Simulation summary

| formula | space group | system | measured | method | result |
|---|---|---|---|---|---|
| Ti2GeSi3 | C222_1, No. 20 | interstitial H | - | DFT-r2SCAN | E_bind (single H interstitial) -0.49 eV; partial atomic volume of a single added H atom 2.4 Å³; change in the cell's net magnetic moment due to a single hydrogen interstitial 0.00 μB |
| Cr4V16AsTe15 | Pm, No. 6 | - | - | DFT-r2SCAN | rigidity modulus 35 GPa; tensile modulus 85 GPa |
| BaGe6N8 | Imm2, No. 44 | - | - | DFT-r2SCAN | formation energy from the elements -0.20 eV/atom |
| L12 FePd3 | - | - | saturation moment per atom 1.06 μB (Cu3Au type, 300 K) | DFT-r2SCAN | net spin moment 1.11 Bohr magnetons per atom |
| LaCuO2 | R-3m, No. 166 | - | - | optB86b-vdW | cell volume per atom 18.0 Å³ per atom |
| SbB4As3O16 | I-4, No. 82 | - | - | DFT-r2SCAN | cell volume per atom 11.8 Å³ per atom |
| CaScHf2ON3 | P4/nmm, No. 129 | - | - | DFT-PBEsol | formation energy from the elements -2.22 eV/atom |
| LiGa3As2Te2 | F-43m, No. 216 | - | - | DFT-HSE06 | calculated minimum direct band gap 1.24 eV |